Relaxed structures from a DFT study of a neutral Zn atom on In's site in clean InAs(001)-β2(2×4)

They can include metastable forms and reference structures, such as a clean host or a free molecule. Learned potentials proposed many of the starting structures, and made any amorphous part.

A slab (As88H24In75Zn, net moment 1 μB), relaxed in r2SCAN+rVV10 with the first 56 atoms held:
188
Lattice="17.2042 0 0 0 17.2042 0 0 0 27.5" pbc="T T F"
H 0.987 0 6
H 3.314 0 6
H 7.615 0 6
H 9.589 0 6
H 11.916 0 6
H 16.217 0 6
H 3.314 4.301 6
H 5.288 4.301 6
H 7.615 4.301 6
H 11.916 4.301 6
H 13.89 4.301 6
H 16.217 4.301 6
H 0.987 8.602 6
H 3.314 8.602 6
H 7.615 8.602 6
H 9.589 8.602 6
H 11.916 8.602 6
H 16.217 8.602 6
H 3.314 12.903 6
H 5.288 12.903 6
H 7.615 12.903 6
H 11.916 12.903 6
H 13.89 12.903 6
H 16.217 12.903 6
As 2.15 0 6.994
As 6.452 0 6.994
As 10.753 0 6.994
As 15.054 0 6.994
As 2.15 4.301 6.994
As 6.452 4.301 6.994
As 10.753 4.301 6.994
As 15.054 4.301 6.994
As 2.15 8.602 6.994
As 6.452 8.602 6.994
As 10.753 8.602 6.994
As 15.054 8.602 6.994
As 2.15 12.903 6.994
As 6.452 12.903 6.994
As 10.753 12.903 6.994
As 15.054 12.903 6.994
In 2.15 2.15 8.514
In 6.452 2.15 8.514
In 10.753 2.15 8.514
In 15.054 2.15 8.514
In 2.15 6.452 8.514
In 6.452 6.452 8.514
In 10.753 6.452 8.514
In 15.054 6.452 8.514
In 2.15 10.753 8.514
In 6.452 10.753 8.514
In 10.753 10.753 8.514
In 15.054 10.753 8.514
In 2.15 15.054 8.514
In 6.452 15.054 8.514
In 10.753 15.054 8.514
In 15.054 15.054 8.514
As 4.318 2.102 10.047
As 12.927 2.098 10.044
As 0.02 2.174 10.046
As 0.022 6.426 10.029
As 8.622 6.419 10.024
As 4.325 6.502 10.022
As 12.924 6.508 10.028
As 4.318 10.705 10.047
As 12.926 10.699 10.043
As 0.022 10.774 10.043
As 0.021 15.025 10.032
As 8.622 15.017 10.026
As 4.325 15.109 10.021
As 12.925 15.11 10.029
As 8.631 2.181 10.051
As 8.632 10.778 10.05
In 4.355 4.317 11.492
In 12.969 4.311 11.485
In 8.685 8.582 11.54
In 4.359 12.923 11.487
In 12.97 12.912 11.483
In 0.053 17.194 11.549
In 8.677 17.186 11.533
In 0.108 4.31 11.577
In 8.744 4.319 11.587
In 0.056 8.593 11.55
In 4.423 8.586 11.618
In 13.028 8.595 11.636
In 0.112 12.904 11.577
In 8.747 12.912 11.588
In 4.417 17.19 11.623
In 13.035 17.198 11.633
As 6.522 4.301 13.002
As 15.116 4.346 13.022
As 6.524 12.896 13.001
As 15.117 12.917 13.022
As 2.249 4.344 13.069
As 10.888 4.354 13.084
As 10.827 8.546 13.101
As 2.225 8.553 13.085
As 6.571 8.598 13.122
As 10.893 12.942 13.086
As 2.254 12.963 13.066
As 2.218 17.159 13.091
As 6.568 17.201 13.122
As 10.826 17.156 13.091
As 15.167 8.575 13.155
As 15.167 17.174 13.161
In 2.278 2.167 14.516
In 10.799 2.166 14.513
In 2.301 10.776 14.49
In 10.842 10.758 14.532
In 6.539 2.195 14.576
In 15.13 2.216 14.553
In 6.546 6.404 14.577
In 6.552 10.792 14.581
In 15.107 10.798 14.578
In 6.54 15.002 14.569
In 2.156 6.426 14.685
In 10.962 6.429 14.724
In 15.096 6.405 14.68
In 2.149 15.039 14.697
In 10.928 15.035 14.696
In 15.133 14.98 14.659
As 0.135 2.223 15.989
As 12.933 2.211 15.998
As 0.157 10.832 15.955
As 4.389 2.221 16.082
As 8.688 2.233 16.082
As 4.385 6.376 16.095
As 8.701 6.368 16.094
As 12.943 10.694 16.066
As 4.395 10.821 16.081
As 8.704 10.825 16.078
As 4.386 14.978 16.095
As 8.692 14.965 16.096
As 0.013 6.394 16.272
As 0.009 15.019 16.297
As 13.062 15.017 16.303
As 13.064 6.504 16.357
In 8.72 0.001 17.448
In 4.358 0.002 17.465
In 4.355 8.602 17.465
In 8.74 8.601 17.466
Zn 13.018 8.703 17.465
In 17.098 8.741 17.507
In 13.282 0.155 17.58
In 16.992 0.161 17.567
In 13.17 4.196 17.724
In 4.456 4.296 17.734
In 8.635 4.3 17.743
In 13.088 12.733 17.731
In 17.161 12.754 17.741
In 4.463 12.897 17.731
In 8.627 12.889 17.737
In 17.101 4.158 17.763
As 14.959 9.56 18.841
As 2.111 0.017 18.903
As 6.543 0.003 18.88
As 10.956 0.016 18.903
As 2.124 8.616 18.94
As 6.542 8.603 18.875
As 11.006 8.608 18.872
As 15.142 0.893 19.314
As 2.241 4.282 19.264
As 10.848 4.289 19.267
As 15.129 11.935 19.28
As 2.255 12.893 19.273
As 10.823 12.884 19.289
As 15.122 3.389 19.363
As 6.54 4.289 19.416
As 6.54 12.889 19.42
In 10.197 6.622 20.347
In 2.901 1.99 20.412
In 10.179 1.998 20.407
In 2.893 6.585 20.391
In 2.913 10.607 20.427
In 10.186 10.555 20.385
In 2.888 15.22 20.378
In 10.189 15.216 20.38
In 6.541 1.887 20.716
In 6.548 6.702 20.695
In 6.55 10.481 20.715
In 6.542 15.304 20.696
As 4.46 1.224 22.324
As 8.622 1.228 22.324
As 4.459 7.343 22.303
As 8.641 7.34 22.289
As 4.47 9.826 22.329
As 8.633 9.821 22.315
As 4.453 15.947 22.301
As 8.626 15.952 22.304

A slab (As88H24In75Zn, net moment 1 μB), relaxed in r2SCAN+rVV10 with the first 56 atoms held:
188
Lattice="17.2042 0 0 0 17.2042 0 0 0 27.5" pbc="T T F"
H 0.987 0 6
H 3.314 0 6
H 7.615 0 6
H 9.589 0 6
H 11.916 0 6
H 16.217 0 6
H 3.314 4.301 6
H 5.288 4.301 6
H 7.615 4.301 6
H 11.916 4.301 6
H 13.89 4.301 6
H 16.217 4.301 6
H 0.987 8.602 6
H 3.314 8.602 6
H 7.615 8.602 6
H 9.589 8.602 6
H 11.916 8.602 6
H 16.217 8.602 6
H 3.314 12.903 6
H 5.288 12.903 6
H 7.615 12.903 6
H 11.916 12.903 6
H 13.89 12.903 6
H 16.217 12.903 6
As 2.15 0 6.994
As 6.452 0 6.994
As 10.753 0 6.994
As 15.054 0 6.994
As 2.15 4.301 6.994
As 6.452 4.301 6.994
As 10.753 4.301 6.994
As 15.054 4.301 6.994
As 2.15 8.602 6.994
As 6.452 8.602 6.994
As 10.753 8.602 6.994
As 15.054 8.602 6.994
As 2.15 12.903 6.994
As 6.452 12.903 6.994
As 10.753 12.903 6.994
As 15.054 12.903 6.994
In 2.15 2.15 8.514
In 6.452 2.15 8.514
In 10.753 2.15 8.514
In 15.054 2.15 8.514
In 2.15 6.452 8.514
In 6.452 6.452 8.514
In 10.753 6.452 8.514
In 15.054 6.452 8.514
In 2.15 10.753 8.514
In 6.452 10.753 8.514
In 10.753 10.753 8.514
In 15.054 10.753 8.514
In 2.15 15.054 8.514
In 6.452 15.054 8.514
In 10.753 15.054 8.514
In 15.054 15.054 8.514
As 4.318 2.102 10.047
As 12.927 2.097 10.043
As 0.022 2.172 10.044
As 0.022 6.425 10.03
As 8.622 6.418 10.024
As 4.325 6.505 10.022
As 12.925 6.51 10.028
As 4.318 10.706 10.047
As 12.927 10.697 10.044
As 0.021 10.77 10.046
As 0.021 15.03 10.032
As 8.623 15.024 10.027
As 4.325 15.101 10.022
As 12.925 15.111 10.029
As 8.632 2.179 10.05
As 8.632 10.777 10.051
In 4.356 4.319 11.489
In 12.963 4.311 11.483
In 8.682 8.58 11.54
In 4.352 12.919 11.496
In 12.971 12.911 11.48
In 8.685 17.19 11.54
In 0.117 4.306 11.572
In 8.746 4.316 11.586
In 0.046 8.587 11.558
In 4.421 8.588 11.619
In 13.035 8.594 11.638
In 0.117 12.907 11.57
In 8.743 12.917 11.581
In 0.051 17.198 11.556
In 4.425 17.186 11.615
In 13.036 17.198 11.634
As 6.523 4.296 12.998
As 15.12 4.33 13.007
As 6.523 12.897 12.999
As 15.122 12.932 13.01
As 2.253 4.353 13.07
As 10.886 4.355 13.084
As 10.829 8.546 13.1
As 2.221 8.56 13.085
As 6.569 8.597 13.122
As 2.247 12.949 13.077
As 10.888 12.947 13.078
As 2.226 17.146 13.082
As 6.571 17.2 13.123
As 10.834 17.162 13.1
As 15.162 8.556 13.175
As 15.164 17.19 13.172
In 2.298 2.159 14.489
In 10.841 2.173 14.528
In 2.279 10.767 14.518
In 10.8 10.763 14.515
In 6.55 2.193 14.578
In 15.1 2.229 14.577
In 6.546 6.398 14.572
In 6.541 10.794 14.577
In 15.13 10.809 14.555
In 6.542 15 14.57
In 2.155 6.44 14.686
In 10.965 6.433 14.724
In 15.092 6.361 14.686
In 2.151 15.03 14.699
In 10.929 15.032 14.697
In 15.134 14.991 14.655
As 0.153 2.216 15.955
As 0.136 10.823 15.99
As 12.935 10.786 16.001
As 4.393 2.216 16.079
As 8.702 2.234 16.073
As 12.934 2.303 16.066
As 4.386 6.374 16.092
As 8.7 6.358 16.088
As 4.391 10.82 16.084
As 8.689 10.83 16.083
As 4.388 14.971 16.096
As 8.694 14.963 16.096
As 0.012 6.428 16.275
As 0.007 15.006 16.296
As 13.066 15.015 16.301
As 13.059 6.327 16.365
In 8.72 0.004 17.442
In 8.725 8.594 17.447
In 17.048 0.157 17.541
In 4.363 8.599 17.464
In 4.366 17.2 17.461
In 13.21 0.167 17.551
Zn 12.886 4.193 17.647
In 13.28 8.703 17.558
In 16.994 8.759 17.568
In 0.046 4.176 17.712
In 4.468 4.292 17.726
In 8.645 4.293 17.745
In 4.457 12.893 17.738
In 8.632 12.893 17.746
In 13.17 12.742 17.754
In 17.102 12.752 17.768
As 14.977 3.321 18.84
As 6.546 0 18.88
As 10.94 0.004 18.92
As 2.114 8.618 18.901
As 6.546 8.602 18.878
As 10.961 8.61 18.898
As 2.127 17.201 18.915
As 15.138 0.932 19.221
As 10.89 4.283 19.222
As 2.271 4.28 19.295
As 15.132 9.467 19.305
As 2.242 12.88 19.268
As 10.843 12.88 19.277
As 6.543 4.286 19.414
As 15.133 11.961 19.379
As 6.542 12.886 19.423
In 10.202 6.579 20.348
In 2.914 1.967 20.419
In 10.182 2.02 20.389
In 2.891 6.624 20.383
In 2.906 10.588 20.413
In 10.181 10.578 20.41
In 2.896 15.187 20.387
In 10.188 15.193 20.39
In 6.548 1.884 20.715
In 6.548 6.696 20.694
In 6.549 10.478 20.721
In 6.549 15.302 20.698
As 4.472 1.216 22.332
As 8.636 1.239 22.313
As 4.462 7.343 22.304
As 8.645 7.321 22.284
As 4.464 9.824 22.327
As 8.629 9.803 22.325
As 4.46 15.938 22.305
As 8.63 15.96 22.307

A slab (As88H24In75Zn, net moment 1 μB), relaxed in r2SCAN+rVV10 with the first 56 atoms held:
188
Lattice="17.2042 0 0 0 17.2042 0 0 0 27.5" pbc="T T F"
H 0.987 0 6
H 3.314 0 6
H 7.615 0 6
H 9.589 0 6
H 11.916 0 6
H 16.217 0 6
H 3.314 4.301 6
H 5.288 4.301 6
H 7.615 4.301 6
H 11.916 4.301 6
H 13.89 4.301 6
H 16.217 4.301 6
H 0.987 8.602 6
H 3.314 8.602 6
H 7.615 8.602 6
H 9.589 8.602 6
H 11.916 8.602 6
H 16.217 8.602 6
H 3.314 12.903 6
H 5.288 12.903 6
H 7.615 12.903 6
H 11.916 12.903 6
H 13.89 12.903 6
H 16.217 12.903 6
As 2.15 0 6.994
As 6.452 0 6.994
As 10.753 0 6.994
As 15.054 0 6.994
As 2.15 4.301 6.994
As 6.452 4.301 6.994
As 10.753 4.301 6.994
As 15.054 4.301 6.994
As 2.15 8.602 6.994
As 6.452 8.602 6.994
As 10.753 8.602 6.994
As 15.054 8.602 6.994
As 2.15 12.903 6.994
As 6.452 12.903 6.994
As 10.753 12.903 6.994
As 15.054 12.903 6.994
In 2.15 2.15 8.514
In 6.452 2.15 8.514
In 10.753 2.15 8.514
In 15.054 2.15 8.514
In 2.15 6.452 8.514
In 6.452 6.452 8.514
In 10.753 6.452 8.514
In 15.054 6.452 8.514
In 2.15 10.753 8.514
In 6.452 10.753 8.514
In 10.753 10.753 8.514
In 15.054 10.753 8.514
In 2.15 15.054 8.514
In 6.452 15.054 8.514
In 10.753 15.054 8.514
In 15.054 15.054 8.514
As 4.318 2.125 10.046
As 12.925 2.103 10.036
As 0.02 2.169 10.035
As 8.628 2.187 10.046
As 0.02 6.437 10.02
As 8.621 6.429 10.017
As 4.323 6.498 10.018
As 12.925 6.506 10.02
As 4.317 10.692 10.046
As 12.925 10.699 10.036
As 0.02 10.765 10.035
As 8.628 10.758 10.045
As 0.02 15.036 10.021
As 8.62 15.028 10.017
As 4.323 15.102 10.017
As 12.924 15.11 10.022
In 4.391 4.33 11.53
In 12.947 4.312 11.485
In 4.344 12.912 11.486
In 12.955 12.91 11.479
In 8.659 17.195 11.532
In 0.107 4.311 11.564
In 8.667 4.328 11.603
In 0.058 8.593 11.563
In 4.447 8.575 11.641
In 8.614 8.574 11.573
In 13.008 8.594 11.633
In 0.101 12.907 11.559
In 8.714 12.909 11.565
In 0.049 17.198 11.554
In 4.405 17.198 11.606
In 13.016 17.2 11.627
As 15.11 4.335 12.993
As 6.508 12.885 12.99
As 15.109 12.933 12.996
As 6.55 0.016 13.109
As 2.241 4.364 13.055
As 6.509 4.433 13.075
As 10.854 4.36 13.053
As 2.223 8.545 13.081
As 10.804 8.543 13.08
As 15.152 8.575 13.141
As 2.233 12.948 13.058
As 10.864 12.944 13.057
As 2.213 17.163 13.081
As 10.812 17.161 13.08
As 15.153 17.181 13.144
As 6.549 8.472 13.188
In 2.271 2.183 14.5
In 10.768 2.18 14.498
In 15.122 2.219 14.547
In 6.52 2.254 14.528
Zn 6.52 6.407 14.547
In 6.519 10.735 14.524
In 2.274 10.76 14.502
In 10.768 10.757 14.502
In 15.122 10.813 14.548
In 6.521 15.005 14.544
In 15.124 6.387 14.648
In 15.125 14.989 14.645
In 2.189 6.432 14.718
In 10.853 6.428 14.715
In 2.134 15.034 14.681
In 10.91 15.031 14.679
As 0.126 2.228 15.972
As 12.915 2.21 15.971
As 4.497 6.376 15.969
As 8.547 6.365 15.967
As 0.127 10.822 15.972
As 12.915 10.804 15.973
As 4.382 2.232 16.056
As 8.659 2.241 16.056
As 4.386 10.811 16.058
As 8.655 10.82 16.056
As 4.372 14.976 16.069
As 8.672 14.965 16.068
As 0.006 6.416 16.271
As 13.037 6.418 16.268
As 13.049 15.02 16.276
As 17.2 15.017 16.277
In 4.342 0.009 17.429
In 8.701 0.007 17.416
In 4.354 8.553 17.398
In 8.685 8.552 17.384
In 16.986 0.162 17.546
In 13.264 0.155 17.557
In 13.26 8.746 17.561
In 16.988 8.755 17.55
In 13.15 4.163 17.734
In 17.098 4.169 17.745
In 4.445 4.354 17.664
In 8.601 4.353 17.672
In 13.146 12.755 17.733
In 17.103 12.761 17.743
In 4.44 12.888 17.704
In 8.605 12.887 17.712
As 6.525 0.006 18.845
As 6.524 8.612 18.843
As 10.921 8.604 18.849
As 2.101 0.014 18.874
As 10.937 0.014 18.869
As 2.115 8.604 18.856
As 2.24 4.297 19.217
As 10.809 4.297 19.219
As 2.231 12.887 19.239
As 10.817 12.887 19.24
As 15.128 0.887 19.288
As 15.12 3.38 19.35
As 15.127 9.49 19.287
As 15.121 11.982 19.346
As 6.521 4.3 19.369
As 6.52 12.893 19.393
In 2.868 6.606 20.35
In 10.175 6.607 20.348
In 2.87 15.209 20.349
In 10.174 15.209 20.348
In 2.891 2.004 20.362
In 10.152 2.003 20.361
In 2.89 10.58 20.365
In 10.151 10.579 20.362
In 6.523 1.901 20.672
In 6.523 6.705 20.656
In 6.521 10.483 20.689
In 6.523 15.31 20.666
As 4.442 1.236 22.28
As 8.603 1.235 22.281
As 4.437 7.344 22.268
As 8.608 7.346 22.27
As 4.436 9.825 22.291
As 8.607 9.826 22.291
As 4.435 15.959 22.267
As 8.611 15.958 22.267

A slab (As88H24In75Zn, net moment 1 μB), relaxed in r2SCAN+rVV10 with the first 56 atoms held:
188
Lattice="17.2042 0 0 0 17.2042 0 0 0 27.5" pbc="T T F"
H 0.987 0 6
H 3.314 0 6
H 7.615 0 6
H 9.589 0 6
H 11.916 0 6
H 16.217 0 6
H 3.314 4.301 6
H 5.288 4.301 6
H 7.615 4.301 6
H 11.916 4.301 6
H 13.89 4.301 6
H 16.217 4.301 6
H 0.987 8.602 6
H 3.314 8.602 6
H 7.615 8.602 6
H 9.589 8.602 6
H 11.916 8.602 6
H 16.217 8.602 6
H 3.314 12.903 6
H 5.288 12.903 6
H 7.615 12.903 6
H 11.916 12.903 6
H 13.89 12.903 6
H 16.217 12.903 6
As 2.15 0 6.994
As 6.452 0 6.994
As 10.753 0 6.994
As 15.054 0 6.994
As 2.15 4.301 6.994
As 6.452 4.301 6.994
As 10.753 4.301 6.994
As 15.054 4.301 6.994
As 2.15 8.602 6.994
As 6.452 8.602 6.994
As 10.753 8.602 6.994
As 15.054 8.602 6.994
As 2.15 12.903 6.994
As 6.452 12.903 6.994
As 10.753 12.903 6.994
As 15.054 12.903 6.994
In 2.15 2.15 8.514
In 6.452 2.15 8.514
In 10.753 2.15 8.514
In 15.054 2.15 8.514
In 2.15 6.452 8.514
In 6.452 6.452 8.514
In 10.753 6.452 8.514
In 15.054 6.452 8.514
In 2.15 10.753 8.514
In 6.452 10.753 8.514
In 10.753 10.753 8.514
In 15.054 10.753 8.514
In 2.15 15.054 8.514
In 6.452 15.054 8.514
In 10.753 15.054 8.514
In 15.054 15.054 8.514
As 4.316 2.109 10.042
As 12.923 2.115 10.038
As 0.02 2.169 10.035
As 8.632 2.189 10.047
As 0.021 6.437 10.02
As 8.62 6.428 10.018
As 4.323 6.499 10.016
As 12.925 6.503 10.022
As 4.316 10.706 10.042
As 12.923 10.69 10.039
As 0.02 10.767 10.035
As 8.632 10.759 10.046
As 0.021 15.037 10.021
As 8.62 15.028 10.018
As 4.323 15.103 10.017
As 12.923 15.107 10.022
In 4.353 4.32 11.502
In 12.906 4.317 11.513
In 4.344 12.92 11.494
In 12.952 12.905 11.476
In 8.673 17.195 11.533
In 13.011 0.001 11.62
In 0.088 4.31 11.564
In 8.767 4.326 11.601
In 0.035 8.594 11.56
In 4.412 8.584 11.62
In 8.717 8.574 11.571
In 0.095 12.909 11.561
In 8.726 12.91 11.567
In 0.043 17.198 11.554
In 4.404 17.192 11.615
In 12.964 8.584 11.653
As 6.525 4.311 12.988
As 15.097 4.342 12.99
As 6.514 12.896 12.99
As 15.105 12.932 12.997
As 6.556 0.003 13.107
As 2.23 4.354 13.054
As 10.868 4.478 13.137
As 2.21 8.556 13.078
As 6.565 8.59 13.106
As 15.136 8.569 13.135
As 10.868 12.934 13.065
As 2.23 12.953 13.059
As 2.209 17.16 13.082
As 10.816 17.176 13.087
As 15.148 17.182 13.142
As 10.815 8.435 13.164
In 2.261 2.174 14.505
In 10.78 2.232 14.464
In 15.109 2.225 14.541
In 10.78 10.711 14.467
In 2.265 10.77 14.504
In 15.108 10.805 14.542
In 6.534 2.206 14.564
In 6.584 6.403 14.591
In 6.535 10.783 14.566
In 6.527 15.006 14.554
In 15.119 14.991 14.644
In 2.131 6.433 14.689
Zn 10.905 6.431 14.67
In 15.06 6.388 14.662
In 2.129 15.036 14.689
In 10.915 15.034 14.677
As 0.117 2.229 15.968
As 12.907 2.214 15.968
As 8.809 6.359 15.98
As 0.119 10.824 15.967
As 12.906 10.798 15.972
As 4.377 2.227 16.06
As 8.684 2.244 16.059
As 4.384 6.375 16.061
As 4.378 10.82 16.062
As 8.685 10.82 16.061
As 4.371 14.978 16.072
As 8.679 14.967 16.073
As 12.914 6.421 16.177
As 17.179 6.414 16.259
As 13.048 15.022 16.281
As 17.194 15.02 16.282
In 4.34 0.005 17.441
In 8.713 0.01 17.419
In 4.349 8.595 17.444
In 8.724 8.552 17.389
In 16.976 0.167 17.55
In 13.252 8.696 17.51
In 16.988 8.751 17.539
In 13.262 0.164 17.554
In 13.156 4.216 17.679
In 17.087 4.172 17.739
In 4.442 4.306 17.714
In 8.628 4.351 17.681
In 13.138 12.747 17.728
In 17.097 12.758 17.743
In 4.44 12.897 17.713
In 8.616 12.888 17.716
As 6.531 0.006 18.845
As 6.546 8.599 18.835
As 2.095 0.014 18.879
As 10.943 0.019 18.879
As 2.1 8.611 18.877
As 10.945 8.615 18.873
As 2.223 4.29 19.237
As 10.832 4.297 19.229
As 2.227 12.889 19.243
As 15.121 0.908 19.287
As 15.1 3.406 19.329
As 15.108 9.471 19.252
As 15.115 11.956 19.334
As 10.821 12.889 19.251
As 6.539 4.299 19.374
As 6.526 12.892 19.391
In 10.18 6.607 20.348
In 2.883 1.995 20.379
In 10.161 2.011 20.37
In 2.869 6.604 20.355
In 2.885 10.589 20.381
In 10.161 10.583 20.38
In 2.87 15.21 20.353
In 10.178 15.213 20.352
In 6.528 1.897 20.675
In 6.527 6.704 20.663
In 6.531 10.478 20.678
In 6.528 15.31 20.666
As 4.448 1.233 22.286
As 8.606 1.235 22.285
As 4.439 7.345 22.27
As 8.612 7.344 22.272
As 4.449 9.826 22.288
As 8.603 9.825 22.297
As 4.439 15.956 22.268
As 8.612 15.959 22.271

A slab (As88H24In75Zn, net moment 1 μB), relaxed in r2SCAN+rVV10 with the first 56 atoms held:
188
Lattice="17.2042 0 0 0 17.2042 0 0 0 27.5" pbc="T T F"
H 0.987 0 6
H 3.314 0 6
H 7.615 0 6
H 9.589 0 6
H 11.916 0 6
H 16.217 0 6
H 3.314 4.301 6
H 5.288 4.301 6
H 7.615 4.301 6
H 11.916 4.301 6
H 13.89 4.301 6
H 16.217 4.301 6
H 0.987 8.602 6
H 3.314 8.602 6
H 7.615 8.602 6
H 9.589 8.602 6
H 11.916 8.602 6
H 16.217 8.602 6
H 3.314 12.903 6
H 5.288 12.903 6
H 7.615 12.903 6
H 11.916 12.903 6
H 13.89 12.903 6
H 16.217 12.903 6
As 2.15 0 6.994
As 6.452 0 6.994
As 10.753 0 6.994
As 15.054 0 6.994
As 2.15 4.301 6.994
As 6.452 4.301 6.994
As 10.753 4.301 6.994
As 15.054 4.301 6.994
As 2.15 8.602 6.994
As 6.452 8.602 6.994
As 10.753 8.602 6.994
As 15.054 8.602 6.994
As 2.15 12.903 6.994
As 6.452 12.903 6.994
As 10.753 12.903 6.994
As 15.054 12.903 6.994
In 2.15 2.15 8.514
In 6.452 2.15 8.514
In 10.753 2.15 8.514
In 15.054 2.15 8.514
In 2.15 6.452 8.514
In 6.452 6.452 8.514
In 10.753 6.452 8.514
In 15.054 6.452 8.514
In 2.15 10.753 8.514
In 6.452 10.753 8.514
In 10.753 10.753 8.514
In 15.054 10.753 8.514
In 2.15 15.054 8.514
In 6.452 15.054 8.514
In 10.753 15.054 8.514
In 15.054 15.054 8.514
As 4.315 2.106 10.041
As 12.925 2.1 10.036
As 0.02 2.168 10.035
As 8.629 2.173 10.042
As 0.02 6.44 10.021
As 8.618 6.444 10.02
As 4.325 6.517 10.022
As 12.924 6.511 10.021
As 4.315 10.711 10.042
As 12.926 10.703 10.035
As 0.02 10.767 10.034
As 8.631 10.772 10.042
As 0.021 15.036 10.021
As 8.618 15.014 10.021
As 4.325 15.082 10.022
As 12.924 15.106 10.021
In 4.344 4.327 11.486
In 12.955 4.313 11.479
In 4.391 12.909 11.531
In 12.947 12.909 11.486
In 8.659 17.18 11.533
In 0.101 4.312 11.559
In 8.714 4.325 11.566
In 0.059 8.597 11.563
In 4.447 8.599 11.642
In 8.615 8.595 11.574
In 13.008 8.6 11.633
In 0.107 12.907 11.564
In 8.666 12.906 11.603
In 0.049 17.197 11.554
In 4.405 17.181 11.606
In 13.016 17.197 11.627
As 6.508 4.313 12.991
As 15.11 4.336 12.995
As 15.11 12.934 12.992
As 2.233 4.358 13.057
As 10.864 4.354 13.057
As 2.224 8.57 13.082
As 10.805 8.566 13.082
As 15.153 8.578 13.141
As 6.509 12.767 13.073
As 2.24 12.942 13.056
As 10.853 12.937 13.053
As 2.213 17.156 13.081
As 6.55 17.184 13.11
As 10.812 17.153 13.079
As 15.153 17.177 13.143
As 6.55 8.726 13.187
In 2.264 2.172 14.497
In 10.777 2.168 14.496
In 15.122 2.216 14.543
In 6.521 6.462 14.519
In 2.318 10.774 14.539
In 10.721 10.771 14.536
In 15.122 10.817 14.548
In 6.522 14.945 14.522
In 6.52 2.193 14.552
In 15.124 6.392 14.649
Zn 6.519 10.791 14.552
In 15.125 14.985 14.647
In 2.143 6.446 14.686
In 10.902 6.443 14.685
In 2.141 15.023 14.683
In 10.902 15.019 14.68
As 0.124 2.225 15.971
As 12.918 2.206 15.972
As 0.135 10.826 15.964
As 4.51 10.823 15.963
As 8.532 10.833 15.961
As 12.906 10.809 15.964
As 4.375 2.224 16.059
As 8.667 2.233 16.057
As 4.382 6.388 16.069
As 8.662 6.377 16.067
As 4.379 14.968 16.068
As 8.666 14.958 16.066
As -0.001 6.421 16.277
As 13.047 6.423 16.276
As 13.046 15.015 16.272
As 17.202 15.013 16.276
In 4.355 8.652 17.397
In 8.686 8.65 17.383
In 4.342 17.197 17.429
In 8.702 17.196 17.416
In 16.987 0.154 17.543
In 13.265 0.146 17.554
In 13.262 8.761 17.56
In 16.987 8.769 17.55
In 13.151 4.159 17.733
In 17.099 4.165 17.743
In 4.44 4.308 17.704
In 8.607 4.307 17.713
In 4.444 12.843 17.663
In 8.601 12.842 17.671
In 13.154 12.75 17.733
In 17.095 12.755 17.745
As 6.525 -0.001 18.845
As 6.524 8.596 18.843
As 10.922 8.624 18.847
As 2.101 0.009 18.873
As 10.939 0.009 18.869
As 2.115 8.623 18.854
As 2.23 4.288 19.238
As 10.82 4.288 19.239
As 2.239 12.877 19.216
As 10.81 12.878 19.216
As 15.129 0.884 19.285
As 15.122 3.377 19.348
As 15.127 9.487 19.294
As 6.521 4.288 19.392
As 15.121 11.981 19.358
As 6.52 12.882 19.368
In 2.874 6.617 20.334
In 10.17 6.617 20.331
In 2.875 15.192 20.331
In 10.17 15.193 20.33
In 2.885 1.987 20.378
In 10.16 1.987 20.376
In 2.885 10.591 20.377
In 10.158 10.591 20.374
In 6.523 1.878 20.685
In 6.524 6.705 20.669
In 6.522 10.484 20.674
In 6.523 15.287 20.651
As 4.442 1.213 22.288
As 8.605 1.212 22.289
As 4.43 7.346 22.266
As 8.617 7.347 22.266
As 4.444 9.827 22.289
As 8.602 9.828 22.289
As 4.436 15.936 22.255
As 8.611 15.936 22.256
